Simulation summary

compound & space group & case & theory & remark & result \\
\hline
NiSi & #62 & random distribution of Ag on the Ni sublattice, mean over directions with stationary atoms, defect-to-lattice-site ratio 6.2:100, or 12% of the nickel positions & LDA + Kubo-Greenwood on PBEsol geometries & the extrapolation to zero broadening is over 20% unsure & residual resistivity 9.8 μΩ cm; residual resistivity per defect concentration 1.6 μΩ cm per % of sites \\
the reaction C2H5* → CH3CH* + H* on Al-terminated Al3Ti(110) precovered with 10.7 C per nm² & - & 1.4 nm² cell & rev-vdW-DF2 & the layer has a lower arrangement that the search missed; the barrier may be too high, as the path starts above the reactants' lowest state; the surface itself rearranges; counts from the reactant's rearranged layer; the top may be too high, as its layer is in a higher form than the reactant's; may include a further rebuilding of the surface & C-H distance in the transition state (breaking bond) 1.59 Å; magnitude of the transition state's imaginary frequency (rigid slab) 1220 cm-1; zero-point correction to the forward barrier -0.15 eV \\
α-cristobalite SiO2(101) surface with 4.9 single silanol groups per nm² & - & band of the torsion of OH bonded to Hf (mixed with the bend of OH bonded to Hf and Si; one mode per cell) at the reacting site after the step O-HfCl2(OH)* + H2O → O-HfCl(OH)2* + HCl (earlier: HfCl4 binds at O-H and loses Cl as HCl, then H2O replaces the grafted group's Cl with OH, releasing HCl), slab model with a cell area of 1.6 nm² & r²SCAN+rVV10 & such values missed their lab check in r2SCAN+rVV10; the product may have lower forms; less sure, as it couples to atoms that were held & harmonic wavenumber 465 cm-1 \\
Ga2O3 in the amorphous state & - & reaction Ga-O + HF → Ga-F + H-O of one molecule with one Ga-O bond, averaged over 3 representative bonds & rev-vdW-DF2 on r²SCAN+rVV10 geometries & the same calculation in r2SCAN+rVV10 missed its lab check on reaction energies; a learned potential made the glass; the search is unsure in glasses with a metal; many such bonds gave no path; at some sites the attacked bond doesn't fully break; at some sites it includes a lasting rearrangement of the glass & reaction energy (from the free gas and the empty glass, negative if favourable) -0.17 eV \\
CH2 on Ir(111) in the presence of preadsorbed Cp (1.9 × 10¹⁴ cm⁻²) & - & periodic surface cell of 1.61 square nanometres & r²SCAN+rVV10//rev-vdW-DF2 & the same calculation in rev-vdW-DF2 missed its lab check on clean surfaces; an adsorbed state may be short-lived; the layer has a lower arrangement that the search missed; the clean surface's cell may differ in width & change in adsorption energy from the clean surface (positive if weaker) 0.09 eV \\
clean (001)-oriented monoclinic HfO2 surface & - & W atom (bonded to 6 F, and to O of the surface) of intact adsorbed WF6, θ = 0.95 nm⁻² & HSE06 ΔSCF on r²SCAN+rVV10 geometries & its lab check passed, but had no case like this; the surface is metastable, as it has a lower form; its calibration, in a metal, may not carry over; at best metastable, as a reacted form is lower; a bond of the surface opens; less sure, as electrons probably drifted into a level that the hole pulls down; functionals disagree widely; less sure for a transition metal in a compound & core-level W 4f7/2 binding energy (from the vacuum level of the adsorbate-free surface, calibrated to one measured line) 43.85 eV \\
decomposition of SiH3CH3* to SiH2CH3* + H* over silicon-terminated NbSi2(10-12) with preadsorbed fluorine (16.3 atoms/nm²) & - & periodic surface cell of 1.53 square nanometres & harmonic transition-state theory on optB88-vdW//rev-vdW-DF2 & the same calculation in rev-vdW-DF2 missed its lab check on clean surfaces' barriers; the layer has a lower arrangement that the search missed; the surface itself rearranges; the layer rearranges into a higher form than its reference, and a lower one may exist; may include a further rebuilding of the surface & log10 of the reaction probability per collision from the gas (300 °C, if the layer doesn't block it) -15.0 \\
HfSiO4 & I41/amd & La on Hf's site next to P on Si's site, charge -1, spin 1/2, about C1 symmetry, nucleus: O with 1 P at 1.68 Å and 2 Hf at 2.11 to 2.18 Å, 1.68 Å from the atom with the most spin & HSE06 & this charge is never the stable one & isotropic ¹⁷O hyperfine coupling a -129 MHz; axial ¹⁷O hyperfine coupling b (A∥ = a + 2b) -25.0 MHz; quadrupole coupling eQVzz/h of ¹⁷O -4.33 MHz; field-gradient asymmetry η 0.72; net spin on the atom (in its Voronoi cell) 0.158 electrons; net s spin on the atom (in its PAW sphere) 0.014 electrons \\
Mg at the Ir(111)/α-Al2O3(0001) coincidence interface with Al-terminated α-Al2O3 & - & one solute atom per 0.77 nm², with Al2O3 strained -1.1% and -1.1% to fit a 3:1 surface-cell match at 30° rotation & RPBE & the same calculation in r2SCAN missed its lab check; an idealized interface, with no sites tried inside the Al2O3; the cell's two interfaces act on each other across the thin layer & Rice-Wang change in the work of separation per solute atom (negative if embrittling) (solute on the Ir fracture surface) -0.19 eV \\
the aqueous cleavage of the Si-Si bond of SiH(SiH3)2-SiH3 (a cluster model of silicon) by water & - & 6 further explicit waters, in pure water, associative path & r²SCAN-D4/SMD//B3LYP-D4 & this method missed its lab check & Gibbs energy of the reactant complex relative to the separated reactants (25 °C) 22.4 kJ/mol; Gibbs energy of the intermediate relative to the separated reactants (adduct, 25 °C) 97.7 kJ/mol; Gibbs energy of the second transition state relative to the separated reactants (Si-Si breaks and H transfer, 25 °C) 133.5 kJ/mol; Gibbs energy of the product complex relative to the separated reactants (25 °C) -22.0 kJ/mol \\
Al3Ni5 & #65 & Ni vacancy complexed with a N interstitial, vacant Ni 4e position, a axis shorter than b & r²SCAN + defect scattering theory & not checked against measurements & residual resistivity in the dilute limit (averaged over directions) 39.3 μΩ cm per at.%; residual resistivity in the dilute limit (along a) 28.4 μΩ cm per at.%; residual resistivity in the dilute limit (along b) 60.6 μΩ cm per at.%; residual resistivity in the dilute limit (along c) 28.8 μΩ cm per at.% \\
indium gallium oxide (amorphous, 1 In per 5 Ga) & - & O atom (bonded to 2 In and 2 Ga at 1.84 to 2.52 Å), quenched structure 3, no defects & r²SCAN & such values missed their lab check; a learned potential made the glass & quadrupole coupling C_Q of ¹⁷O 3.47 MHz; field-gradient asymmetry η 0.62 \\
bare Rh(111) & - & surface Rh atom (bonded to 9 Rh, and to O of the adsorbate; 0.1 Å above the adsorbate-free surface's top heavy atom) beside intact adsorbed WOCl4, coverage 1.01 per nm² & PBEsol ΔSCF on r²SCAN+rVV10 geometries & its lab check passed, but had no case like this; partly dissociated, with a bond stretched by over 18%; at best metastable, as a reacted form is lower & core-level Rh 3d5/2 binding energy (from the Fermi level, calibrated to one measured line) 307.05 eV; core-level Rh 3d5/2 binding-energy shift (relative to the substrate's own line) -0.17 eV \\
clean TiN(100) & - & C atom (bonded to 3 H and C) of intact adsorbed Si(nPr)(OMe)3, θ = 0.56 nm⁻² & RPBE ΔSCF on r²SCAN+rVV10 geometries & its lab check passed, but had no case like this; the hole is probably overscreened in this small cell & core-level C 1s binding energy (from the Fermi level, calibrated to one measured line) 286.14 eV \\
intermediate in the aqueous cleavage of the Si-O bond of Si(OSiH3)2(CH3)-OSiH3 (a cluster model of a low-k organosilicate) by water (helped by acetic acid) & - & 3 further explicit waters, etchant at 1 mol/L, associative path; at this point: adduct & ωB97M-V/SMD//B3LYP-D4 & - & Si-O Wiberg bond order (bond to the leaving group) 0.57; intrinsic atomic orbital charge on the central Si 1.77 e; intrinsic atomic orbital charge on the leaving O -1.02 e \\
an N dangling bond (backed by two Si) with Se in place of the N near the interface of Si3N4 on the polar faces of GaN & - & 2.5 Å into the amorphous Si3N4 from interface 2, the N face, (000-1), of GaN against Si3N4 & r²SCAN & one site in one model; shallow levels aren't counted & stable charge with the Fermi level at the VBM of GaN 2 e; stable charge with the Fermi level at the CBM of GaN 0.00 e \\
1 ML H on diamond(111), i.e. one H atom per top-layer C atom & - & etch step (*C)3CH + H2O(g) + H2O(g) → (*C)3C(OH) + H2(g) + H2O(g) (H2O replacing H, with a second H2O as the proton's relay), lateral cell size: 0.88 nm² & r²SCAN+rVV10 & its k-points omit Γ, so the gap may be too wide & highest occupied level of the slab (before the step, relative to vacuum) -3.98 eV; lowest unoccupied level of the slab (before the step, relative to vacuum) -0.58 eV; highest occupied level of the slab (after the step, with any gaseous product gone, relative to vacuum) -4.11 eV; lowest unoccupied level of the slab (after the step, with any gaseous product gone, relative to vacuum) -0.69 eV \\
ZrHfO4 & #7 & Ta incorporated on the Hf sublattice complexed with Al incorporated on the Zr sublattice, polar orthorhombic phase, Hf and Zr in alternate (001) planes, charge -1, spin 1/2, about C1 symmetry, nucleus: Zr with 7 O at 2.05 to 2.31 Å, 3.43 Å from the atom with the most spin & DD-PBE0 on HSE06 geometries & not checked against measurements & quadrupole coupling eQVzz/h of ⁹¹Zr 19.6 MHz \\
amorphous In-Ga-Zn oxide (In:Ga:Zn = 1:3:6) & - & Zn atom (bonded to 4 O; 2.95 Å from the defect) at an O vacancy with one H 2.9 Å away (charge -1; as H on metal; the missing O was bonded to 1 Ga and 3 Zn; the metals nearest to the vacant site are Zn at 1.7 Å, Ga at 1.7 Å, Zn at 1.7 Å, Zn at 2.6 Å and Zn at 2.9 Å) & LAK on r²SCAN geometries & such values missed their lab check; a learned potential made the glass; metals trap two of the electrons, and in HSE06 such forms are almost never as stable as charge +1 & quadrupole coupling C_Q of ⁶⁷Zn -15.3 MHz \\
CH2OH adsorbed on Ru(10-15) with an O precoverage of 8.9 nm⁻² & - & periodic surface cell of 1.35 square nanometres & rev-vdW-DF2 & the search may have missed a lower arrangement of the layer & shortest bond from adsorbate C to surface Ru 2.13 Å; shortest bond from adsorbate O to surface Ru 2.33 Å; longest C-H bond length within the adsorbate 1.10 Å; C-O bond length within the adsorbate 1.43 Å; O-H bond length within the adsorbate 0.99 Å \\
perovskite-type SrTiO3/SrZrO3 superlattice with (110) interfaces & - & (2,2) stacking, σ = 0, Pc, pseudocubic setting, a ≤ b & LDA & not checked against measurements & lattice constant a 3.952 Å; lattice constant b 3.952 Å; lattice constant c 3.993 Å; volume per formula unit 62.36 Å³; mean bond angle at the anions that join octahedra 160.0 degrees; largest deviation of a cell angle from 90° 0.1 degrees \\
In-Ga-Zn oxide (amorphous, 3:2:1 metal atomic ratio) & - & O atom (bonded to 3 In and 1 Ga; 2.92 Å from the defect) at an O vacancy holding one H (charge +1; as H on metal; the missing O was bonded to 2 In and 1 Ga; nearest metals In at 1.9 Å, In at 2.1 Å, Ga at 2.7 Å, Ga at 3.1 Å and Ga at 3.4 Å) & r²SCAN & not checked against measurements; a learned potential made the glass; without the cell's charged background, about 0.2 eV higher per unit of positive charge; with the core hole its sign may differ & initial-state O 1s binding-energy shift (relative to its element's mean in the defect-free film) 0.12 eV; initial-state O 1s binding-energy shift (relative to the same atom without the defect) 0.09 eV \\
product adduct in the gas-phase ligand-exchange reaction of MoF5 with AlH(CH3)2 to give MoHF4 and Al(CH3)2F & - & spin multiplicity 2 & r²SCAN-D4//ωB97X-D3(BJ) (ωB97X-V for some structures) & not checked against measurements & enthalpy at 298 K relative to the separated reactants -222.6 kJ/mol \\
NH2/H-terminated AlN(10-10) (one NH2 on each top-layer Al, one H on each top-layer N) & - & Cl atom (bonded to Si; accepting 2 H bonds from N; one of 2 alike) of intact adsorbed SiCl4, θ = 1.08 nm⁻² & r²SCAN ΔSCF on r²SCAN+rVV10 geometries & its lab check passed, but had no case like this & core-level Cl 2p3/2 binding energy (from the vacuum level of the adsorbate-free surface, calibrated to one measured line) 202.45 eV \\
Mo5Si3 & I4/mcm & W5Si3-type structure, in tension along [100], other stresses relaxed & RPBE & the same calculation in r2SCAN missed its lab check & ideal tensile strength (first peak of the true stress) 22.7 GPa \\
rhombohedral perovskite AlLaO3 & - & N incorporated on the O sublattice complexed with N incorporated on the O sublattice, net charge 0 e & r²SCAN & such values missed their lab check, which had only other elements & initial-state La 3d binding-energy shift from the perfect crystal (one atom 4.6 Å from the defect's centre) -0.19 eV \\
surface step Si2H6* → SiH3SiH2* + H* on the Ni termination of δ-Ni2Si(100) (cell axes b < a < c) covered beforehand with 5.7 CO per nm² & - & periodic surface cell of 1.05 square nanometres & rev-vdW-DF2 & this method missed its lab check on clean surfaces' barriers & energy of the transition state relative to the gas-phase reactant -1.37 eV; energy of the transition state less that on the clean surface, both relative to the gas 1.61 eV \\
bare anatase TiO2(101) & - & recoil ejection of O from the surface, kick along the outward normal to the O atom, which has 2 O-Ti bonds to the surface and is outermost, 1.16 nm² cell at 0 K & r²SCAN molecular dynamics & not checked against measurements & threshold recoil energy 9.69 eV; ratio of the threshold recoil energy to the frozen-atom removal energy 1.14 \\
AlTi2C & #194 & one F atom captured by the C monovacancy, F coordinated by 6 Ti & r²SCAN+rVV10 on rescaled r²SCAN geometries & not checked against measurements & binding energy of interstitial F to the vacancy (positive if they attract, without zero-point energy) 1.46 eV; binding energy of interstitial F to the vacancy (positive if they attract, with zero-point energy from r2SCAN) 1.44 eV \\
CHCHCHCHCCH on Hf/N-terminated HfN(100) & - & - & rev-vdW-DF2 & this method missed its lab check & formation energy (against CH4(g) and H2(g)) 6.61 eV \\
diamond-cubic Ge & - & P at a substitutional site complexed with P at a substitutional site, M_tot = 1 μ_B at q = +1, M_tot = 0 μ_B at q = 0 & HSE06 & the pair isn't bound at some charges & transition level above valence band (+1/0) 0.35 eV; transition level below conduction band (+1/0) 0.44 eV \\
adsorbate-free (100) surface of Si0.5Ge0.5 with p(2×2)-ordered tilted dimers & - & Si atom (in Cl5Si2; bonded to 3 Cl and Si) of reacted Si2Cl6 (split into Cl5Si2 (on Ge) and Cl (on Si)), θ = 0.82 nm⁻² & r²SCAN+rVV10 & one random arrangement of the alloy; other products may be lower & shortest bond length Si-Cl 2.02 Å; longest bond length Si-Cl 2.10 Å; bond length Si-Si 2.35 Å; height above the adsorbate-free surface's top heavy atom 2.8 Å \\